Simulation summary

According to r2SCAN, CsSbO(OH)4 (#2) has a Cs phonon band center of 63 1/cm, a Sb phonon band center of 225 1/cm, an O phonon band center of 420 1/cm and a H phonon band center of 1662 1/cm.
At the r2SCAN level, NaLi3GeO4 (#88) (T = 300 K) shows a cubic-to-harmonic force ratio in percent at classical thermal displacements of 19, a % of heat-carrying phonon scattering from 4ph processes of 11 and a percentage of κ_lat carried by phonon coherences of 41.